| crystal | system | method | remark | net growth per cycle of niobium at a deposition temperature of 200 °C [atoms/nm²] | net growth per cycle of silicon at a deposition temperature of 200 °C [atoms/nm²] | net growth per cycle of niobium at a deposition temperature of 300 °C [atoms/nm²] | net growth per cycle of silicon at a deposition temperature of 300 °C [atoms/nm²] |
|---|---|---|---|---|---|---|---|
| thermal ALD process for NbSi2 with Nb(CH3O)5 as the first precursor and Si2H6 as the second reactant on Si-terminated NbSi2(10-12) | doses: 10 Pa for 2 s then 100 Pa for 10 s, with 5 s purges | a mean-field microkinetic model on optB88-vdW//rev-vdW-DF2 (worse than guessing on published processes) | this model missed its lab check; growth from the precursor alone may be false; the model has no sink for the precursor's carbon, so any that stays limits growth; saturation is unsure, as dense layers rebuild the surface; no growth of NbSi2, with solid C favoured; that may be false, as this functional puts deposition too far uphill | 0.00 | 0.00 | 0.00 | 0.00 |